hybrid DFT (HSE06) predicts that the Hf_Zr defect in orthorhombic zirconia (No. 29) (remark: this charge state isn't settled) has a Hf–O nearest-neighbour bond length for charge +2 of 2.00 Å and a displacement of Hf from the lattice site in charge state +2 of 0.30 Å.